DFT results

- baddeleyite (zirconium dioxide), nearest-neighbor F$_{O}$–F$_{i}$ pair, charge +1, spin 1/2, on the O site with 3 Zr at a mean 2.09 Å, about C1 symmetry, nucleus: Zr with 7 O at 2.06 to 2.27 Å, 2.16 Å from the atom with the most spin: PBEsol on HSE06 geometries (remark: the isotropic part is numerically unsure by about 3 MHz; the isotropic part lacks core polarization) isotropic ⁹¹Zr HFCC 8.22 MHz
- HZO (HfZrO$_{4}$) (Pc), nearest-neighbor Al$_{Hf}$–Ga$_{Hf}$ pair, polar orthorhombic phase, Hf and Zr in alternate (001) planes, charge -1, spin 1/2, about C1 symmetry, nucleus: Zr with 7 O at 2.05 to 2.34 Å, 3.5 Å from the atom with the most spin: hybrid DFT (HSE06) (remark: this charge is never the stable one; the isotropic part is numerically unsure by about 3 MHz; the isotropic part lacks core polarization) isotropic ⁹¹Zr HFCC 3.03 MHz
- ZrSiO4 (I41/amd), vacancy of O next to a vacancy of O, charge +1, spin 1/2, about C2v symmetry, nucleus: Zr with 7 O at 2.05 to 2.25 Å, 3.7 Å from the atom with the most spin, mean of 2 alike: DD-PBE0 on HSE06 geometries (remark: hardly checked against measurements for such a metal; much of the isotropic part may be the PAW potential's error; the isotropic part is numerically unsure by about 3 MHz; the orbital term is left out, and may be large; the isotropic part lacks core polarization) isotropic ⁹¹Zr HFCC -14.2 MHz